Calculated properties

Q: What does DFT (r2SCAN) give for Mg6NiRh2 (P4_2/mnm, #136)?
A: The wavelength (dip in reflectance) is 420 nm and the reflectance (dip in reflectance) is 46 %.

Task: estimate the r2SCAN+U result for trigonal Fe3B7O13F boracite.
Answer: volume 9.3 Å³/atom